{"compound": "GeH4 over Mo(110) half covered by a (2×1) O adlayer in threefold hollows", "system": "molecular adsorption, coverage 0.89 nm⁻²", "method": "vdW-DF2", "remark": "not checked against measurements; at best metastable, as a reacted form is lower in r2SCAN+rVV10", "ΔE_ads (negative means binding) [eV]": -0.27}